- θ-Al2Cu, +2.4% biaxial strain in the (100) plane: r2SCAN+D3(BJ) density of states within about 0.2 eV of the Fermi level 0.324 states/eV per atom, energy relative to the unstrained cell 9.813 meV/atom, mean in-plane stress, positive in tension 4.395 GPa
- AuCu2Al in P21/m: PBEsol density of states within about 0.2 eV of the Fermi level 0.269 states/eV per atom, energy relative to the P4/mmm structure 29.22 meV/atom
- NiGe in I4/mmm: r²SCAN density of states within about 0.2 eV of the Fermi level 0.430 states/eV per atom, mean Fermi velocity 6.164 10⁵ m/s, energy relative to the P213 structure -42.54 meV/atom
- Fe2Pt2Ni3 in Cmmm, orthorhombic, +0.5% uniaxial strain along [100]: BEEF-vdW density of states within about 0.2 eV of the Fermi level 1.081 states/eV per atom, spin polarisation near the Fermi level -58.03 %, largest spin moment on one atom 2.661 μB
- Gd4BiSbN4 in P4/mmm, tetragonal: HISS density of states within about 0.2 eV of the Fermi level 0.282 states/eV per atom, spin polarisation near the Fermi level 46.89 %, largest spin moment on one atom 6.933 μB
- BaRhPb3 in I4mm, tetragonal: PBEsol density of states within about 0.2 eV of the Fermi level 0.470 states/eV per atom, shear modulus (Hill average) 22.38 GPa, Young's modulus (Hill average) 59.58 GPa, elastic constant C11 99.38 GPa, elastic constant C12 31.29 GPa, elastic constant C13 45.71 GPa
- Mn3In2Si in Cmmm, orthorhombic: r²SCAN density of states within about 0.2 eV of the Fermi level 0.377 states/eV per atom, spin polarisation near the Fermi level -35.18 %, Poisson's ratio (Hill average) 0.292, longitudinal speed of sound in a polycrystal 4.275 km/s, transverse speed of sound in a polycrystal 2.318 km/s, elastic Debye temperature 305.7 K
- Hf2Ir3Ni3 in Pmmm, orthorhombic, -0.75% biaxial strain in the (010) plane: r²SCAN density of states within about 0.2 eV of the Fermi level 0.780 states/eV per atom, energy relative to the unstrained cell 1.948 meV/atom, mean in-plane stress, positive in tension -2.903 GPa
- Y2Sb2Te3 in R-3m: rVV10 density of states within about 0.2 eV of the Fermi level 1.089 states/eV per atom, shear modulus (Hill average) 6.23 GPa, Young's modulus (Hill average) 17.11 GPa, elastic constant C11 39.48 GPa, elastic constant C12 22.47 GPa, elastic constant C13 9.13 GPa
- Ag7Ni in C2/m: HISS density of states within about 0.2 eV of the Fermi level 0.253 states/eV per atom
- Ca2IrPtO6 in P-3m1, trigonal: PBEsol density of states within about 0.2 eV of the Fermi level 0.600 states/eV per atom
- Ru2MoCrN4 in P-6m2: PBEsol density of states within about 0.2 eV of the Fermi level 0.738 states/eV per atom, shear modulus (Hill average) 94.57 GPa, Young's modulus (Hill average) 260.1 GPa, elastic constant C11 548.4 GPa, elastic constant C12 234.4 GPa, elastic constant C13 223.3 GPa